DFT results

Task: estimate the HSE06 result for PdTi5Sb2(101) surface [I4/mcm] (11.5 Å thick).
Answer: density of electronic states g(E) within roughly 0.2 eV on either side of the Fermi level 0.649 states/eV per atom

Task: estimate the MS-B86bl result for AgRbO2(100) surface [C2/c] (16.3 Å thick) (remark: doubtful: it includes the strain energy of another functional's geometry).
Answer: surface energy γ 0.38 J m-2

Q: What does r2SCAN+D4 give for I substituting for Se in a sheet of Bi2S2Se (1 in 7)?
A: The energy of substitution is 0.93 eV.

Task: estimate the optB88-vdW result for a neutral indium antisite on the rhodium site in In2Rh3Y3 [P6_3/mcm] (pure-element reservoirs, 32-atom supercell) (remark: doubtful: it includes the strain energy of another functional's geometry).
Answer: formation energy E_f 1.50 eV

Q: What does MS-PBEl give for neutral interstitial palladium in Pd4MgAs2 [P1] (supercell size: 28 atoms)?
A: The density of electronic states g(E) within roughly 0.4 eV on either side of the Fermi level is 0.348 states/eV per atom.

Task: estimate the r2SCAN result for Bi2HgCaBa(010) surface [Cmc2_1] (9.3 Å thick).
Answer: surface energy γ 0.49 J m-2

Task: estimate the PET-OMat-S (machine-learned potential) result for a neutral missing niobium atom (site 5 of 5) in RhNb14Ta [P4/mmm] (pure-element reservoirs, 32-atom supercell).
Answer: formation energy E_f 2.97 eV

Task: estimate the PBEsol result for In substituting for Ga in Ga2Al4P3Sb3 [P-4m2] (12.5% In).
Answer: computed largest energy gap near the Fermi level 0.307 eV and computed energy separation between the highest filled and lowest empty states 0.307 eV

Q: What does SCAN give for Cd2SiGeO6 [R3] (remark: doubtful: it includes the strain energy of another functional's geometry)?
A: The mixing energy relative to CdSiO3 and CdGeO3 in the R-3 structure is 5.161 meV per atom.

Task: estimate the PBEsol result for CuTiGeSi [P4/nmm].
Answer: lowest q = 0 optical phonon frequency ν_opt (minus sign if imaginary) 129.5 cm-1

Q: What does r2SCAN+D3(BJ) give for a neutral hafnium antisite on the rhodium site (14-fold site) in Rh3HfGe2 [P6_3/mmc] (supercell size: 36 atoms)?
A: The density of electronic states g(E) within roughly 0.4 eV on either side of the Fermi level is 0.374 states/eV per atom.

Task: estimate the r2SCAN result for CuMgNaF6 [P312].
Answer: computed band gap 2.12 eV